gaseous TeH(hmds)⁻, doublet, anion of: (bis(trimethylsilyl)amido)hydridotellurium
functional: ωB97X-D3(BJ)
Te partial atomic charge (Hirshfeld): -0.19 e
partial charge (Hirshfeld) of the lone H on central Te: -0.02 e
q_Hirsh(N(SiMe₃)₂): -0.79 e
Hirshfeld spin density on Te: 0.66
Hirshfeld Nα − Nβ for the terminal H on the central Te: 0.01
Hirshfeld spin population on the bis(trimethylsilyl)amido ligand: 0.34